Simulation summary

BaAl2TiO6 (space group P4/mmm) was studied in r2SCAN meta-GGA, where its direction-averaged hole mass mh (harmonic mean) equals 1.893 m0.

Within vdW-DF-C09, PbCd4Te5 (space group R3m) (remark: doubtful) is found to have a direction-averaged hole mass mh (harmonic mean) of 0.337 m0.

BaLi4P2 (space group R-3m) was studied in r2SCAN meta-GGA, where its direction-averaged hole mass mh (harmonic mean) equals 0.531 m0.

HgCd6S7 (space group R3m) was studied in r2SCAN meta-GGA, where its direction-averaged hole mass mh (harmonic mean) equals 0.387 m0.

Within r2SCAN meta-GGA, Ba3CdO4 (space group Amm2) is found to have a direction-averaged hole mass mh (harmonic mean) of 0.866 m0 and a median optical transition energy of 7.271 eV.

InLiO2 (space group P63/mmc) (same cell size and shape as YLiO2) was studied in HSE06 hybrid DFT (remark: doubtful), where its direction-averaged hole mass mh (harmonic mean) equals 1.945 m0.

ordered Mg0.75Hg0.25Se (space group Pmm2) (same cell size and shape as Cd3HgSe4) was studied in mBEEF, where its direction-averaged hole mass mh (harmonic mean) equals 0.798 m0.

Within r2SCAN meta-GGA, InNiGaF6 (space group P312) (remark: doubtful: two programs disagree under PBEsol) is found to have a direction-averaged hole mass mh (harmonic mean) of 1.497 m0.

Y4Hf3Ge3O18 (space group Cm) was studied in r2SCAN meta-GGA (remark: doubtful), where its direction-averaged hole mass mh (harmonic mean) equals 1.557 m0.

ordered Mg0.375Cd0.25Zn0.375O (space group Cm) (pressure: 12 GPa) was studied in WC, where its direction-averaged hole mass mh (harmonic mean) equals 0.858 m0.

ordered Ba0.25Sr0.5Ca0.25S (space group Cmmm) (ε_biax = -3% in the (001) plane) was studied in r2SCAN meta-GGA, where its direction-averaged hole mass mh (harmonic mean) equals 0.563 m0, its E_strained − E_unstrained equals 17.61 meV per atom and its average in-plane stress (tensile positive) equals -3.464 GPa.

Within mBEEF, BiSbSe2Te (space group R-3m) is found to have a direction-averaged hole mass mh (harmonic mean) of 0.826 m0.

CaPbMo2O8 (space group I-4) was studied in BEEF-vdW, where its direction-averaged hole mass mh (harmonic mean) equals 2.472 m0 and its median optical transition energy equals 6.720 eV.

Within r2SCAN+rVV10, C28H24N2O4S4 (space group P-1) (pressure: 3 GPa) (remark: doubtful) is found to have a direction-averaged hole mass mh (harmonic mean) of 6.481 m0.

Cd6S5Se (space group R3m) was studied in r2SCAN meta-GGA, where its direction-averaged hole mass mh (harmonic mean) equals 0.433 m0.

ordered Mo0.75W0.25O3 (space group Cm) (+3% biaxial strain parallel to (001), zero out-of-plane strain) was studied in rev-vdW-DF2 (remark: doubtful), where its direction-averaged hole mass mh (harmonic mean) equals 1.937 m0.

SrVSbO6 (space group P-1) (67% unlike-species pairs, P-1 ordering) was studied in revTPSS (remark: doubtful), where its direction-averaged hole mass mh (harmonic mean) equals 2.250 m0.

thiourea (CH4N2S) phase VI (pressure: 3 GPa) was studied in r2SCAN+D3(BJ)-ATM, where its direction-averaged hole mass mh (harmonic mean) equals 1.625 m0.

C12H12Cl4N2Pd (space group P-1) was studied in rVV10 (remark: doubtful), where its direction-averaged hole mass mh (harmonic mean) equals 2.318 m0.

C3H9ClPb (space group P21/m) (pressure: 4 GPa) was studied in rVV10 (remark: doubtful), where its direction-averaged hole mass mh (harmonic mean) equals 1.787 m0.

As2TeSeBr2 (space group P1) was studied in rVV10 (remark: doubtful), where its direction-averaged hole mass mh (harmonic mean) equals 0.631 m0.

Within r2SCAN meta-GGA, CsCdInCl6 (space group P312) (remark: doubtful) is found to have a direction-averaged hole mass mh (harmonic mean) of 8.604 m0.

Within r2SCAN+D3(BJ), C2MgN2Se2 (space group P21/c) is found to have a direction-averaged hole mass mh (harmonic mean) of 1.371 m0.

Within GFN1-xTB (tight binding), C4Si (space group R3m) (under uniaxial strain of -1.2% in the [0001] direction) is found to have a direction-averaged hole mass mh (harmonic mean) of 0.955 m0.

C7H4Br2Se (space group P21/m) was studied in rVV10 (remark: doubtful), where its direction-averaged hole mass mh (harmonic mean) equals 2.519 m0.

Zn6S3SeTe2 (space group Cm) was studied in DFT (PBEsol), where its direction-averaged hole mass mh (harmonic mean) equals 0.273 m0.

R-Nb2O5 (+2.4% uniaxial deformation along [001], cell otherwise fixed) was studied in vdW-DF3-opt1, where its direction-averaged hole mass mh (harmonic mean) equals 1.982 m0, its E_strained − E_unstrained equals 5.217 meV per atom and its σ_uniaxial (tensile > 0) equals 4.847 GPa.

Within r2SCAN meta-GGA, CaSnC2O6 (space group R-3) (ε_biax = +1.5% in the (0001) plane) (remark: doubtful) is found to have a direction-averaged hole mass mh (harmonic mean) of 2.530 m0.

Within GFN1-xTB (tight binding), B5PAs3Sb (space group R3m) (+1% biaxial strain in the (0001) plane) is found to have a direction-averaged hole mass mh (harmonic mean) of 0.190 m0.

C18H10Cl2O2S2 (space group P-1) (at 2 GPa) was studied in r2SCAN+D3(BJ) (remark: doubtful), where its direction-averaged hole mass mh (harmonic mean) equals 3.519 m0.

Within HSE06 hybrid DFT, Mg3Hg3Se5Te (space group P3m1) (remark: doubtful: the gap is so narrow that the bands may be inverted) is found to have a direction-averaged hole mass mh (harmonic mean) of 0.191 m0.

Within HSE06 hybrid DFT, GeSb4S7 (space group P-3m1) (ε_biax = +1.5% in the (0001) plane) (remark: doubtful) is found to have a direction-averaged hole mass mh (harmonic mean) of 0.403 m0.